Compound; Case; Method; Remark; Result
H/Si(111) at a coverage of one H on each first-layer Si; reaction Si-H* + SiH3(NiPr2) → Si-SiH3* + HNiPr2 (ligand exchange on a hydrogen-ended surface), cell area 1.15 nm²; HSE06-D3(BJ)//r²SCAN+rVV10; its k-points omit Γ, so the gap may be too wide; "calculated energy gap of the unreacted thin slab including surface states 1.85 eV; energy of the slab's highest occupied state with respect to vacuum prior to reaction -5.28 eV; lowest unoccupied energy level of the starting slab with respect to vacuum -3.43 eV; calculated gap between the highest occupied and lowest unoccupied levels of the reacted thin slab (surface states included, any gaseous product removed) 1.85 eV; top of the slab's occupied states referenced to vacuum after the step once any gaseous product has left -5.30 eV; vacuum-referenced LUMO level of the slab after the step and desorption of any gaseous product -3.45 eV"
α-cristobalite SiO2(101) surface with 4.9 single silanols/nm²; "etch step (*O)2SnF2 + HF(g) → (*O)SnF3···*OH (HF adding across the Sn-O back bond; once the site has reacted with 1 HF; Sn in place of the reacting Si atom; the site also has a dative bond to *OH), cell area 1.63 nm²"; HSE06-D3(BJ)//r²SCAN+rVV10; -; "calculated E_gap (thin slab, incl. surface states, before reaction) 6.09 eV; energy of the highest occupied state of the initial slab, referenced to vacuum -9.29 eV; pre-reaction lowest unoccupied energy level of the slab with respect to vacuum -3.20 eV; calculated band gap of the thin slab at the transition state, including surface states 6.37 eV; calculated band gap of the thin slab with adsorbed products, including surface states 6.63 eV"
amorphous Si3N4 with NH2 and NH surface densities of 4.3 and 4.3 nm⁻²; etch step (*N)2(*NH)Si(NH2) + HF(g) + HF(g) → (*N)(*NH)SiF(NH2) + *NH + HF(g) (HF breaking the Si-N back bond (to *N), with a second HF as the proton's relay), initial d(Si-N) = 1.71, 1.71, 1.81, 1.85 Å at the reacting Si, 1.81 Å bond broken, cell area 1.16 nm²; HSE06-D3(BJ)//r²SCAN+rVV10; "one patch of a glass that a learned potential made; one site of one small amorphous model; the surface is metastable, as it has a lower form"; "calculated E_gap (thin slab, incl. surface states, before reaction) 4.34 eV; energy of the highest occupied state of the initial slab, referenced to vacuum -5.17 eV; pre-reaction lowest unoccupied energy level of the slab with respect to vacuum -0.83 eV"
Ge(111), with one H on each top Ge atom; etch step (*Ge)3GeH + HF(g) + H2O(g) → (*Ge)3GeF + H2(g) + H2O(g) (HF replacing H, with H2O as the proton's relay), 1.25 nm² cell; HSE06-D3(BJ)//r²SCAN+rVV10; its k-points omit Γ, so the gap may be too wide; "calculated E_gap (thin slab, incl. surface states, before reaction) 1.82 eV; energy of the highest occupied state of the initial slab, referenced to vacuum -4.88 eV; pre-reaction lowest unoccupied energy level of the slab with respect to vacuum -3.06 eV; calculated band gap of the thin slab at the transition state, including surface states 1.81 eV; calculated electronic band gap of the thin slab model at the end of the step, including surface states, with any evolved gas removed 1.81 eV; top of the slab's occupied states relative to vacuum at the end of the step, with any evolved gas removed -5.17 eV"